DFT results

| compound | space group | method | remark | electrical resistivity due to phonon scattering at 295 K, current along a [μΩ cm] | ρ_b(295 K), phonon-limited [μΩ cm] | electrical resistivity due to phonon scattering at 295 K, current along c [μΩ cm] | average electrical resistivity over crystal directions at 295 K, phonon scattering only [μΩ cm] |
|---|---|---|---|---|---|---|---|
| Pt2W | Immm | PBEsol + Boltzmann transport | the same calculation in r2SCAN missed its lab check | 7.66 | 17.3 | 30.6 | 13.6 |